Computed values

r²SCAN run on tetragonal Ni2CoW (No. 119) finished: ρ × λ (worst axis) = 15.1 ×10⁻¹⁶ Ω m²
r²SCAN run on orthorhombic Sn3Au2Ba3 (No. 63) finished: ρ × λ (worst axis) = 63.3 ×10⁻¹⁶ Ω m²